DFT results

Formula; Symmetry; Case; Functional; Workfunction [eV]
LaInSb2; Pnma; (301) surface; r2SCAN; 4.0
AlCr2MnV; R3m, no. 160; (11-20) surface; r2SCAN; 4.7